Computed values

crystal & system & functional & remark & Ga 1s binding energy shift in the initial-state approximation, relative to the Ga mean in the pristine film [eV] & Ga 1s binding energy shift in the initial-state approximation, relative to the same atom without the defect [eV] \\
\hline
low-density a-InGaZnO₄ (ρ = 5.24 g/cm³) & Ga atom (neighbours O at 1.92, 1.93, 2.03 and 2.15 Å; H at 1.59 Å; nearest metal Zn at 2.95 Å; 1.59 Å from the defect) at an O vacancy holding two H (charge 0; as two H on metals; the missing O was bonded to 2 Ga and 1 Zn; nearest metals Ga at 1.9 Å, Zn at 2.1 Å, Ga at 2.2 Å, In at 3.4 Å and Ga at 3.7 Å) & DFT-r2SCAN & not checked against measurements; a learned potential made the glass; with the core hole its sign may differ & 0.57 & 0.11 \\